Simulation summary

a free-standing (101) film of 6 cation layers cut from anatase (I41/amd) TiO2, 2×1 cell, bare, doped with 1 La for Ti and 1 F for O per 39 Å² cell, dopants in the second cation layer by r2SCAN on r2SCAN+rVV10 geometries (remark: not checked against measurements) -> solution energy (taking up hexagonal La2O3 and HF and giving off rutile TiO2 and H2O) 0.664 eV per La, dopant-induced shift in the vacuum-level step ΔE_vac (dopant side minus far side) -0.65 eV